DFT results

HSE06+D3 gives RhAlI6 [C2] an average I-site bond length (2 nearest neighbors) of 2.695 Å.